Computed values

Compound, System, Method, Remark, Core-level Zn 2p3/2 binding-energy shift (relative to Zn bonded to 2 C in gaseous ZnMe2) [eV], Initial-state part of the Zn 2p3/2 shift (relative to Zn bonded to 2 C in gaseous ZnMe2) [eV], Final-state (screening) part of the Zn 2p3/2 shift (relative to Zn bonded to 2 C in gaseous ZnMe2) [eV]
bare a-InGaZnO4, "Zn atom (bonded to 2 C, and to O and Zn of the surface) of intact adsorbed ZnMe2, θ = 0.86 nm⁻²", r2SCAN ΔSCF on r2SCAN+rVV10 geometries, "not checked against measurements; one small patch, and a learned potential made the glass; at best metastable, as a reacted form is lower", -0.63, 0.67, -1.30